Calculated properties

We ran mTASK on ordered CdS0.2Se0.6Te0.2 (R3m) and found that its theoretical energy band gap is 1.46 eV.